DFT results

Crystal  System  Functional  Remark  Surface segregation energy of an interstitial solute from bulk Ir onto the Ir fracture surface (< 0 when bound) [eV]
H at the Ir/TaN coincidence phase boundary, (111) plane of Ir against the N-terminated (0001) plane of WC-type TaN  1 solute per 1.02 nm², 16:13 surface unit cell match, twist angle 13.9°, TaN strain 2.7% and 2.7%  r²SCAN  not checked against measurements; an idealized interface, with no sites tried inside the TaN; the fracture surfaces are metastable  -1.86